{"compound": "magnesium gallium telluride (MgGa2Te4)", "space_group": "#82", "method": "a search for surface states (r²SCAN)", "computed semilocal surface band gap [eV]": 1.27}
{"compound": "indium aluminum oxide (InAlO3)", "space_group": "#161", "method": "a search for surface states (r²SCAN)", "computed semilocal surface band gap [eV]": 2.49}
{"compound": "Cu2MgBeAl2Te4Se2", "space_group": "#3", "method": "a search for surface states (r²SCAN)", "remark": "may differ on a face or cut of like energy", "computed semilocal surface band gap [eV]": 1.40}
{"compound": "magnesium germanium nitride (MgGeN2)", "space_group": "#122", "method": "a search for surface states (r²SCAN+rVV10)", "remark": "may differ on a face or cut of like energy", "computed semilocal surface band gap [eV]": 2.43}
{"compound": "Sr2[B(OH)4](PO4)", "space_group": "#82", "method": "a search for surface states (r²SCAN)", "computed semilocal surface band gap [eV]": 5.32}